HSE run on ordered In0.25Ga0.75As0.75Sb0.25 in Amm2, No. 38, neutral Cu interstitial, 32-atom supercell, elemental reference states (remark: doubtful: it includes the strain energy of another functional's geometry) finished: defect formation energy = 1.9 eV